{"formula": "gas-phase dissociative ionization e⁻ + SeMe(CF3) → Se(CF3)⁺ + CH3 + 2 e⁻", "xc": "B2GP-PLYP-D3(BJ)//ωB97X-D3(BJ)", "remark": "not checked against measurements", "thermochemical threshold energy at 0 K [eV]": 12.67}
{"formula": "gas-phase dissociative electron attachment e⁻ + Y(OMe)3 → Y(OMe)2 + OCH3⁻", "xc": "ωB97M-V//ωB97X-D3(BJ)", "remark": "not checked against measurements", "thermochemical threshold energy at 0 K [eV]": 3.29}
{"formula": "gas-phase DEA reaction GaH(OH) + e⁻ → Ga(OH) + H⁻", "xc": "CCSD(T)//ωB97X-D3(BJ)", "remark": "not checked against measurements", "thermochemical threshold energy at 0 K [eV]": 0.29}
{"formula": "gas-phase dissociative ionization e⁻ + GaMe(OMe) → Ga(OMe) + CH3⁺ + 2 e⁻", "xc": "B2GP-PLYP-D3(BJ)//ωB97X-D3(BJ)", "remark": "not checked against measurements", "thermochemical threshold energy at 0 K [eV]": 10.64}
{"formula": "dissociative ionization of gas-phase BaI₂ by electron impact to give BaI⁺ + I + 2e⁻", "xc": "B2GP-PLYP-D3(BJ)//ωB97X-D3(BJ)", "remark": "not checked against measurements", "thermochemical threshold energy at 0 K [eV]": 8.68}
{"formula": "gas-phase dissociative electron attachment e⁻ + Si(iPr)F3 → SiF3⁻ + iPr", "xc": "PBE0-D3(BJ)//ωB97X-D3(BJ)", "remark": "not checked against measurements", "thermochemical threshold energy at 0 K [eV]": 1.52}
{"formula": "gas-phase dissociative electron attachment e⁻ + CF3C≡CF → CF3⁻ + C2F", "case": "parent molecule: tetrafluoropropyne", "xc": "B2GP-PLYP-D3(BJ)//ωB97X-D3(BJ)", "remark": "not checked against measurements", "thermochemical threshold energy at 0 K [eV]": 3.75}
{"formula": "the gas-phase dissociative electron attachment e⁻ + Li(Me-amd) → Li⁻ + Me-amd", "case": "Me-amd: N,N'-dimethylacetamidinato", "xc": "B2GP-PLYP-D3(BJ)//ωB97X-D3(BJ)", "remark": "not checked against measurements", "thermochemical threshold energy at 0 K [eV]": 3.41}
{"formula": "capture of a free electron by vapor-phase MoO(NH₂)₂ with dissociation to MoO(NH₂)⁻ + NH₂", "xc": "B2GP-PLYP-D3(BJ)//ωB97X-D3(BJ)", "remark": "not checked against measurements; a ground state's spin is unsure; spin-contaminated", "thermochemical threshold energy at 0 K [eV]": 2.91}
{"formula": "gas-phase dissociative electron attachment e⁻ + MoCpCl → MoCp + Cl⁻", "xc": "PBE0-D3(BJ)//ωB97X-D3(BJ)", "remark": "not checked against measurements", "thermochemical threshold energy at 0 K [eV]": 1.76}
{"formula": "gas-phase dissociative ionization e⁻ + InCl2(OEt) → InCl(OEt) + Cl⁺ + 2 e⁻", "xc": "CCSD(T)//ωB97X-D3(BJ)", "remark": "not checked against measurements", "thermochemical threshold energy at 0 K [eV]": 16.64}
{"formula": "dissociative electron ionisation of an isolated SiCl(OH)₂ molecule giving neutral Si(OH)₂, Cl⁺ and 2 outgoing electrons", "xc": "PBE0-D3(BJ)//ωB97X-D3(BJ)", "remark": "not checked against measurements", "thermochemical threshold energy at 0 K [eV]": 15.86}